First-principles data

optB88-vdW gives orthorhombic AlSiS$_3$ (space group Cmc2$_1$) a formation energy of -0.89 eV/atom.